one Y atom on free-standing graphene with a 21.8° tilt boundary of pentagons and heptagons | HSE06+rVV10 on r²SCAN+rVV10 geometries (remark: not checked against measurements) | ΔE‡ for passage through the sheet, relative to the landing site: 7.21 eV
Ge-H cleavage reaction between F⁻(aq) and the GeH(SiH3)(OH)-H cluster model of SiGe, plus 3 explicit H2O, etchant conc. 1 M, proceeding associatively | ωB97M-V/SMD//B3LYP-D4 (remark: this method missed its lab check; no saddle was found, so a constrained structure stands in for it) | electronic energy of TS1 (Ge–F bond formation) relative to the isolated reactants: -1.7 kJ mol⁻¹ | electronic energy of the germanium–hydrogen bond cleavage transition state (TS2) referenced to the infinitely separated reactants: 91.9 kJ mol⁻¹
oxygen interstitial close to the amorphous Al2O3/amorphous InGaZn4O7 interface, 5.4 Å from interface 2 in a-Al2O3, bonded to 1 O for q = +2 and to 4 Al for q = -2, E_F at the VBM of a-InGaZn4O7, relative to O2 molecules | HISS (remark: one site in one model; the defect moves or rebonds away from this site; not checked against measurements) | defect formation energy E_f for q = 0: 0.73 eV
clean (-111) facet of m-ZrO2, etch step CH3F(g) → CH3 (on 1 O) + F (on 1 Zr) (CH3F breaking its C-F bond), 1.33 nm^2 surface supercell | transition-state theory on RPBE//r²SCAN+rVV10 (remark: not checked against measurements) | log10(rate/s⁻¹) per free site, from the gas at 1 Torr and 25 °C: -25.2 | log10(rate/s⁻¹) per free site, from the gas at 1 Torr and 250 °C: -13.7 | log10(rate/s⁻¹) per free site, from the gas at 1 Torr and 600 °C: -7.4
amorphous In-Ga oxide (In:Ga = 3:1), O atom (bonded to 2 In and 2 Ga; 3.73 Å from the defect) at interstitial H (charge +1; as a hydroxyl; nearest metals Ga at 2.4 Å, In at 2.5 Å, Ga at 2.5 Å, In at 2.6 Å and In at 3.3 Å) | r2SCAN meta-GGA (remark: such values missed their lab check; a learned potential made the glass; the sign means little, as η is near 1) | electric quadrupole coupling constant C_Q of the O-17 nucleus: 2.44 MHz | quadrupole asymmetry parameter η: 0.98
In-Ga-Zn oxide (amorphous, 2:3:1 metal atomic ratio), In atom (neighbours O at 2.05, 2.09, 2.13, 2.34 and 2.38 Å; nearest metal Ga at 3.18 Å; 2.23 Å from the defect) at an O vacancy (charge +1; the missing O was bonded to 2 In and 2 Ga; nearest metals Ga at 1.8 Å, Ga at 2.1 Å, In at 2.2 Å, In at 2.5 Å and Zn at 3.3 Å) | HSE06 on r²SCAN geometries (remark: a learned potential made the glass; this form is never the stable one in HSE06) | local s spin magnetization inside the PAW sphere: 0.006 electrons | p spin population ρ_p inside the atom's PAW sphere: 0.004 electrons | d component of the site-projected spin magnetisation (PAW sphere): 0.002 electrons
[Ni(SO4)(OH)(H2O)4]- (solvent: water), octahedral, triplet, ligand bound by 1 sulfuryl O; ligand, in any protonation state: sulfate | ωB97M-V/SMD//B3LYP-D4 with no outer waters | Wiberg bond order from Ni to the ligand's sulfuryl O: 0.17 | bond order between nickel and coordinated OH⁻ from Wiberg analysis: 0.26 | smallest Ni–O(water) Wiberg bond index (WBI): 0.13 | WBI_max(Ni–OH₂): 0.16
am-In2O3, O atom (bonded to 4 In at 2.11 to 2.23 Å), pristine, quenched model 1 | r2SCAN meta-GGA (remark: such values missed their lab check; a learned potential made the glass; the sign means little, as η is near 1) | electric quadrupole coupling constant C_Q of the O-17 nucleus: -2.09 MHz | quadrupole asymmetry parameter η: 0.92
the gas-phase dissociative ionization e⁻ + Pd(PF3)3 → Pd(PF3)2⁺ + PF3 + 2 e⁻ | PBE0-D3(BJ)//ωB97X-D3(BJ) (remark: not checked against measurements) | thermodynamic threshold (T = 0 K): 9.42 eV
reactant complex of the gas-phase ligand exchange Al(CH3CH(CH3)O)(CH3)2 + AlCl3 → Al(CH3)2Cl + Al(CH3CH(CH3)O)Cl2, 2S+1 = 1 | ωB97X-D3(BJ) | length of the Al–O bond that is cleaved in the reaction: 1.68 angstrom | Al-O Mayer bond order (bond broken by the reaction): 1.22 | length of the Al–Cl bond that is cleaved in the reaction: 2.24 angstrom | Al-Cl Mayer bond order (bond broken by the reaction): 0.73 | d(Al–Cl) for the bond formed by the reaction: 2.30 angstrom | Mayer bond order of the new Al–Cl bond made by the reaction: 0.60
B1 MgO, N_{O} center, charge 0, spin 1/2, about D3d symmetry, nucleus: Mg with 5 O at 2.07 to 2.12 Å and 1 N at 2.14 Å, 2.14 Å from the atom with the most spin, mean of 6 alike | PBEsol on HSE06 geometries | ²⁵Mg quadrupolar coupling constant C_Q: -3.10 MHz | Voronoi atomic spin population ρ: 0.009 electrons
adsorbed PCl3 on a bare α-Al2O3 (0001) surface, coverage 0.73 per nm², reacted: split into P (on O) and 3 × Cl (on Al), 3 P-Cl bonds opened | ωB97M-V//r²SCAN+rVV10 (remark: not checked against measurements; other products may be lower) | reactive chemisorption energy, gas-phase reference (negative = exothermic): -4.96 eV
Mn-decorated Σ3 (112)[1-10] coherent twin boundary of bcc Mo, taking the place of molybdenum atoms, 8.22 solute atoms per square nanometre | LDA + Landauer transport (remark: the same calculation in r2SCAN missed its lab check on pure metals' clean boundaries; the solute changed the boundary's structure; the functionals differ widely on the added resistance; what a magnetic solute adds depends strongly on the functional; may not be converged) | change in specific resistance relative to the clean grain boundary: 0.1 fΩ m² | area-normalized resistance: 0.738 fΩ m² | mean electron reflection probability: 48.1 % | G/A (Landauer): 0.6524 ×10¹⁵ S/m²
lone Ga atom on free-standing graphene with a six-atom hole made by deleting a single ring | r²SCAN+rVV10 (remark: this method missed its lab check) | E_bind at the most favourable binding site, free-atom reference, positive when bound: 5.31 eV | adsorption energy at the most stable site relative to bulk Ga, negative if more stable than the bulk: -2.27 eV | ΔE_min (ref. adatom on pristine sheet): -4.32 eV
amorphous Si3N4 with 4.3 NH2 and 4.3 NH per nm², SiH2I2 adsorbed, 1.16 nm² cell | transition-state theory on HSE06-D3(BJ)//r²SCAN+rVV10 (remark: not checked against measurements; one patch of a glass that a learned potential made; the adsorbed molecule has a nearly broken bond; the slab has a lower form) | Arrhenius activation energy of molecular desorption at 250 °C: 1.21 eV | log10 of the molecular desorption rate constant in s⁻¹ at 150 °C: 3.3 | log10 of the molecular desorption rate constant in s⁻¹ at 250 °C: 6.0 | log10 of the molecular desorption rate constant in s⁻¹ at 350 °C: 7.9 | log10 of the molecular desorption rate constant in s⁻¹ at 450 °C: 9.2
amorphous SiO2 with 4.1 OH per 100 Å² of surface, reaction [C6H4N3]* + MoO2Cl2 → Cl* + [C6H4N3]MoO2Cl at a full inhibitor layer of benzotriazole (bound by benzotriazole + OH* → C6H4N3* + H2O; 2.1 per nm²), less one molecule per cell,, A = 1.45 nm², P = 10 Pa | transition-state theory on HSE06-D3(BJ)//r²SCAN+rVV10 (remark: not checked against measurements; an unconfirmed saddle; one patch of a glass that a learned potential made; the reference layer relaxed to a lower form; the slab has a lower form; with estimated vibrations) | log10 of the surface reaction rate constant relative to the adsorbed state, k in s⁻¹, T = 400 °C: 1.5